Compound & System & Theory & Remark & Result \\
\hline
amorphous In-Ga-Zn oxide (In:Ga:Zn = 1:4:1) & O atom (neighbours Ga at 1.86 Å (which has 5 O), Ga at 2.05 Å (5 O), In at 2.13 Å (5 O); 1.92 Å from the defect) at an O vacancy (charge +2; the missing O was bonded to 3 Ga; nearest metals Ga at 1.8 Å, Ga at 2.1 Å, Ga at 2.3 Å, In at 2.8 Å and Ga at 3.3 Å) & r2SCAN & such values missed their lab check; a learned potential made the glass; includes a lasting rearrangement of the glass & ¹⁷O NMR quadrupolar coupling parameter C_Q 4.55 MHz; electric field gradient asymmetry parameter 0.68 \\
amorphous form of In$_{2}$O$_{3}$ & O atom (bonded to 4 In at 2.12 to 2.20 Å), defect-free, melt-quenched sample 4 & HSE06 on r²SCAN geometries & such values missed their lab check; a learned potential made the glass; the sign means little, as η is near 1 & ¹⁷O NMR quadrupolar coupling parameter C_Q -1.81 MHz \\
amorphous In-Zn-O with In:Zn = 1:1 & O atom (bonded to 4 In at 2.10 to 2.22 Å), defect-free, melt-quenched sample 1 & r2SCAN & such values missed their lab check; a learned potential made the glass & ¹⁷O NMR quadrupolar coupling parameter C_Q -1.66 MHz; electric field gradient asymmetry parameter 0.86 \\
low-density amorphous InGaZnO$_{4}$ (5.24 g/cm³) & O atom (bonded to 1 In and 2 Ga at 1.82 to 2.29 Å), defect-free, melt-quenched sample 3 & r²SCAN with semicore states & such values missed their lab check; a learned potential made the glass & ¹⁷O NMR quadrupolar coupling parameter C_Q 4.72 MHz \\